{"formula": "aqueous reaction of water with the SnO₂ model cluster Sn(OH)₃-OSn(OH)₃ that breaks the Sn–O bond", "case": "hydrolytic cleavage in neat water with 2 additional explicit waters", "xc": "r2SCAN-D4/SMD//B3LYP-D4", "remark": "this method missed its lab check; the change with temperature is unreliable; rough, as its top isn't a saddle; the metal has fewer neighbors than in many solids, so may react far more easily than its film; the metal may hold too few waters; ωB97M-V's barriers on metals are below measured ones; forms with a further bridge, which can be much lower, were left out", "log10 of the Eyring rate per bond in s⁻¹ (80 °C, in pure water)": 6.7, "log10 of the Eyring rate per bond in s⁻¹ (160 °C, in pure water)": 7.7}
{"formula": "aqueous reaction Si(NHSiH₃)F₂-NHSiH₃ + HF + H₃O⁺ (Si–N cleavage, silicon nitride cluster model)", "case": "associative route in 1 M pre-associated etchant with 3 extra explicit solvent waters", "xc": "ωB97M-V/C-PCM//B3LYP-D4", "remark": "this method missed its lab check; the change with temperature is unreliable; ωB97M-V's Si-N barriers are far below those from measured etch rates", "log10 of the Eyring rate per bond in s⁻¹ (80 °C, 1 mol/L of preassociated etchant)": 2.8}
{"formula": "Al–O bond cleavage in Al(OH)F(H₂O)-OAl(OH)₂(H₂O) (a cluster model of Al₂O₃) by HCl in aqueous solution", "case": "route starting with metal binding of the new group, in 1 M pre-associated etchant with 3 extra explicit solvent waters", "xc": "PBE0-D3(BJ)/SMD//B3LYP-D4", "remark": "this method missed its lab check; the change with temperature is unreliable; the metal has fewer neighbors than in many solids, so may react far more easily than its film; the metal may hold too few waters; ωB97M-V's barriers on metals are below measured ones; forms with a further bridge, which can be much lower, were left out", "log10 of the Eyring rate per bond in s⁻¹ (80 °C, 1 mol/L of preassociated etchant)": 2.4}
{"formula": "the aqueous cleavage of the Si-Si bond of Si(OH)3-SiH3 (a cluster model of silicon) by HF2⁻", "case": "1 further explicit water, etchant at 1 mol/L, associative path", "xc": "DLPNO-CCSD(T)/CBS//B3LYP-D4 plus ωB97M-V/SMD solvation", "remark": "this method missed its lab check; the change with temperature is unreliable; with so few waters the separated reactants lie too high, so the etchant seems too reactive", "log10 of the Eyring rate per bond in s⁻¹ (80 °C, 1 mol/L of etchant)": 4.0}
{"formula": "aqueous oxidation of the Ge-H bond of GeH(GeH3)2-H (a cluster model of germanium) by H2O2 with H3O⁺", "case": "concerted oxidation pathway, 3 extra explicit waters, 1 mol L⁻¹ pre-associated etchant", "xc": "r2SCAN-D4/SMD//B3LYP-D4", "remark": "this method missed its lab check; the change with temperature is unreliable; ωB97M-V's barriers for Ge and SiGe are far above those from measured etch rates", "log10 of the Eyring rate per bond in s⁻¹ (80 °C, 1 mol/L of preassociated etchant)": 1.0}
{"formula": "Si(NH₂)F₂-NH₂ + HF reaction in water (Si–N bond breaking, silicon nitride cluster model)", "case": "3 additional explicit H₂O, etchant at 1 mol L⁻¹, associative reaction path", "xc": "r2SCAN-D4/SMD//B3LYP-D4", "remark": "this method missed its lab check; the change with temperature is unreliable; ωB97M-V's Si-N barriers are far below those from measured etch rates", "log10 of the Eyring rate per bond in s⁻¹ (80 °C, 1 mol/L of etchant)": 4.9}
{"formula": "aqueous Ge-H scission on germanium (GeH(GeH₃)(OH)-H cluster) with F⁻ as the etching species", "case": "3 additional explicit H₂O, etchant at 1 mol L⁻¹, associative reaction path", "xc": "r2SCAN-D4/SMD//B3LYP-D4", "remark": "this method missed its lab check; the change with temperature is unreliable; rough, as its top isn't a saddle; ωB97M-V's barriers for Ge and SiGe are far above those from measured etch rates", "log10 of the Eyring rate per bond in s⁻¹ (80 °C, 1 mol/L of etchant)": -8.8}
{"formula": "Si–O bond scission by HF in water for the SiH(OH)₂–OSiH₃ cluster model of hydrogen silsesquioxane (HSQ)", "case": "3 additional explicit H₂O, etchant at 1 mol L⁻¹, associative reaction path", "xc": "LC-ωPBE-D3(BJ)/SMD//B3LYP-D4", "remark": "this method missed its lab check; the change with temperature is unreliable", "log10 of the Eyring rate per bond in s⁻¹ (80 °C, 1 mol/L of etchant)": 2.8}
{"formula": "the aqueous cleavage of the Si-N bond of Si(OSiH3)2(OH)-NHSiH3 (a cluster model of silicon oxynitride) by water", "case": "3 further explicit waters, in pure water, associative path", "xc": "ωB97M-V/C-PCM//B3LYP-D4", "remark": "this method missed its lab check; the change with temperature is unreliable; ωB97M-V's Si-N barriers are far below those from measured etch rates", "log10 of the Eyring rate per bond in s⁻¹ (80 °C, in pure water)": -2.4, "log10 of the Eyring rate per bond in s⁻¹ (160 °C, in pure water)": -1.5}
{"formula": "attack of H₂O₂ on the oxidized tantalum nitride surface model TaO(OH)₂-NHTaO(OH)₂ in water that cleaves Ta–N and leaves O–O intact", "case": "with 3 extra explicit water molecules and 1 M etchant, route where the new group first attaches to the metal", "xc": "ωB97M-V/C-PCM//B3LYP-D4", "remark": "this method missed its lab check; the change with temperature is unreliable; rough, as its top isn't a saddle; the metal has fewer neighbors than in many solids, so may react far more easily than its film; the metal may hold too few waters; ωB97M-V's barriers on metals are below measured ones; forms with a further bridge, which can be much lower, were left out", "log10 of the Eyring rate per bond in s⁻¹ (80 °C, 1 mol/L of etchant)": 8.0}
{"formula": "the aqueous cleavage of the Si-O bond of Si(OSiH3)(OH)F-OSiH3 (a cluster model of SiO2) by acid hydrolysis with H3O⁺", "case": "3 further explicit waters, etchant at 1 mol/L, associative path", "xc": "ωB97M-V/C-PCM//B3LYP-D4", "remark": "this method missed its lab check; the change with temperature is unreliable; probably too high, as the hydronium must stay beside the bond", "log10 of the Eyring rate per bond in s⁻¹ (80 °C, 1 mol/L of etchant)": -2.7, "log10 of the Eyring rate per bond in s⁻¹ (160 °C, 1 mol/L of etchant)": -2.0}
{"formula": "reaction of H₃O⁺(aq) with the Ga₂O₃ model cluster GaF₂(H₂O)-OGa(OH)₂(H₂O) that hydrolyzes the Ga–O bond", "case": "3 more waters included explicitly, 1 mol dm⁻³ etchant, proceeds by hydrolysis", "xc": "r2SCAN-D4/SMD//B3LYP-D4", "remark": "this method missed its lab check; the change with temperature is unreliable; the metal has fewer neighbors than in many solids, so may react far more easily than its film; the metal may hold too few waters; ωB97M-V's barriers on metals are below measured ones; forms with a further bridge, which can be much lower, were left out", "log10 of the Eyring rate per bond in s⁻¹ (80 °C, 1 mol/L of etchant)": 7.4, "log10 of the Eyring rate per bond in s⁻¹ (160 °C, 1 mol/L of etchant)": 8.2}